Computed values

We ran hybrid DFT (HSE06) on Ca2PH [P-3m1] and found that its theoretical E$_g$ (direct) is 1.709 eV.
We ran DFT (PBEsol) on ordered In0.25Ga0.25Al0.5N [No. 82] (+3% biaxial strain in the (001) plane, other dimensions held) (remark: without LO-TO splitting) and found that its highest Γ-point phonon frequency is 648 cm⁻¹.
When shirokshinite (KNaMg$_2$Si$_4$O$_{10}$F$_2$) (under uniaxial strain of -1.5% in the [100] direction) is calculated with DFT (PBEsol) (remark: without LO-TO splitting), the highest Γ-point phonon frequency is 1122 cm⁻¹.
We ran DFT (PBEsol) on Mo2CoB2 [Immm] and found that its V/N is 10.0 A^3/atom.
We ran PET-MAD-S 1.6 (machine-learned potential) on AgBSe$_2$ [No. 9] (under 4 GPa) (remark: without LO-TO splitting) and found that its highest Γ-point phonon frequency is 844 cm⁻¹.
We ran DFT (PBEsol) on HfZr$_4$ [No. 87] and found that its enthalpy of formation is 0.04 eV atom⁻¹.
We ran DFT (PBEsol) on Rb$_3$TlSi$_2$Se$_6$ [No. 1] and found that its relative permittivity ε$_r$ (electronic contribution, averaged over directions) is 4.910 and its n$_∞$ (orientational average) is 2.216.
When CuC$_2$N$_3$ [No. 63] (under biaxial strain of -1% in the (010) plane) is calculated with DFT-LDA (remark: doubtful: it relaxed to a cell whose proportions differ from the given one's by over 8%), the E$_{strain}$ is 0.527 meV atom⁻¹ and the average in-plane stress (tensile positive) is -0.629 GPa.
When Sc$_2$In$_2$S [No. 166] (under uniaxial strain of -0.5% in the [11$\bar{2}$0] direction) is calculated with PET-MAD-S 1.6 (machine-learned potential), the V/N is 22.3 A^3/atom.
We ran rVV10 on Zr$_2$IClBr$_4$ [No. 6] and found that its V/N is 31.6 A^3/atom.
We ran DFT (r2SCAN) on SrCr$_2$Sb$_2$ [No. 164] and found that its enthalpy of formation is -0.46 eV atom⁻¹.
When Sc$_3$HfSb$_2$C$_2$ [No. 156] is calculated with hybrid DFT (HSE06) (remark: doubtful: it includes the strain energy of another functional's geometry), the enthalpy of formation is -0.88 eV atom⁻¹.